According to ωB97M-V//ωB97X-D3(BJ), the WF4(SH) + F channel of gas-phase WF5(SH) dissociation (remark: not checked against measurements) has a 0 K bond dissociation energy of 4.05 eV.

At the PBE0-D3(BJ)//ωB97X-D3(BJ) level, the gas-phase dissociation Ti(CH2SiMe3)Cl3 → TiCl3 + CH2SiMe3 (remark: not checked against measurements) shows a 0 K bond dissociation energy of 2.35 eV.

According to ωB97M-V//ωB97X-D3(BJ), the ZrI2 + I channel of gas-phase ZrI3 dissociation (remark: not checked against measurements) has a 0 K bond dissociation energy of 3.60 eV.

At the r²SCAN-D4//ωB97X-D3(BJ) level, the gas-phase dissociation HfH(NMe2)3 → Hf(NMe2)3 + H (remark: not checked against measurements) shows a 0 K bond dissociation energy of 3.44 eV.